Simulation summary

formula; space group; system; functional; result
Ta5MoN6; No. 189; -; BEEF-vdW; density of states within about 0.4 eV of the Fermi energy 0.275 states/eV per atom
Cd3HgTl4Cl4; No. 121; -; HSE06; density of states within about 0.4 eV of the Fermi energy 0.092 states/eV per atom
TaVSi2SbP; No. 99; -; r2SCAN; "density of states within about 0.4 eV of the Fermi energy 0.264 states/eV per atom; max. Γ phonon freq. (computed cell) 487.9 cm-1; enthalpy of mixing ΔH_mix from the P4mm end members TaVSi2Sb2 and TaVSi2P2 99.48 meV/atom"
Ba3Ti2S6; I4/mmm; -1% biaxial strain in the (001) plane; PBEsol; "density of states within about 0.4 eV of the Fermi energy 0.614 states/eV per atom; maximum local spin moment 0.000 μ_B; energy difference ΔE with respect to the unstrained lattice 2.354 meV/atom; direction-averaged in-plane stress σip (positive for tension) -1.560 GPa"